Simulation summary

Formula & Space group & Method & Remark & Result \\
\hline
RbScO2 & R-3m & r²SCAN shifted to the HSE06 gap & - & refractive index at long wavelengths 1.89; electronic permittivity 3.56; refractive index at 589 nm 1.92; birefringence at long wavelengths 0.077; birefringence at 589 nm 0.082; Abbe number 40 \\
orthorhombic EuAmZr₂O₇ & Imma, #74 & r2SCAN & - & nearest neighbours (Zr–O) 2.09 Å; nearest neighbours (Am–O) 2.27 Å; nearest neighbours (Eu–O) 2.33 Å \\
monoclinic LaAg₂BiS₄ & P2/m, #10 & r2SCAN & - & nearest neighbours (Ag–S) 2.80 Å; nearest neighbours (Bi–S) 2.82 Å; nearest neighbours (La–S) 2.87 Å \\
tetragonal thorium tetraboride & P4/mbm, #127 & r2SCAN & - & interband ε2 (0.5 eV) 36; interband ε2 (0.75 eV) 16; interband ε2 (1 eV) 15; interband ε2 (1.25 eV) 14; interband ε2 (1.5 eV) 14; interband ε2 (2 eV) 13 \\
trigonal YGa₂Ge₂ & P-3m1, #164 & r2SCAN & metallic, and in good metals electrons carry most of the heat & electronic thermal conductivity by Wiedemann Franz at 300 K 30 W/(m K); bulk over shear modulus 2.19; longitudinal sound speed 4.46 km/s; transverse sound speed 2.37 km/s; mean sound speed 2.65 km/s; Debye temperature 286 K; minimum lattice thermal conductivity 0.67 W/(m K) \\
orthorhombic TlZnScF₆ & Imma, #74 & r²SCAN + spin-orbit coupling & - & r2SCAN gap with the coupling 4.18 eV \\
monoclinic La₂Rh₂Al₃ & C2/m, #12 & r2SCAN & - & mean Bader basin volume (La) 23.5 Å³; mean Bader basin volume (Rh) 29.7 Å³; mean Bader basin volume (Al) 13.3 Å³ \\
monoclinic TiNb₃Mn₈ & Cm, #8 & r2SCAN & - & states at the Fermi level 0.68 per eV per atom \\
triclinic FrAg₃F₆ & P1, #1 & r2SCAN & - & formation energy -1.61 eV per atom \\
VPdPt6 & P4/mmm & r2SCAN & - & volume 14.9 Å³ per atom \\
rhombohedral Zr₂Mn₃Ir & R-3m, #166 & r2SCAN & - & unscreened plasma energy of free electrons 3.57 eV; lowest plasmon 16.39 eV; sunlight absorbed by an opaque piece 43 %; daylight through a 10 nm film 19 %; mean interband ε2 from 800 to 2500 nm 32 \\
orthorhombic BaSr₂Ga₂Sn₂ & Immm, #71 & r2SCAN & - & field gradient Vzz (Ba) 3.72 ×10²¹ V/m²; field gradient's asymmetry (Ba) 0.88; quadrupole coupling size (Ba) 21.2 MHz; highest NQR line (Ba) 11.9 MHz; field gradient Vzz (Sr) -0.87 ×10²¹ V/m²; field gradient's asymmetry (Sr) 0.46 \\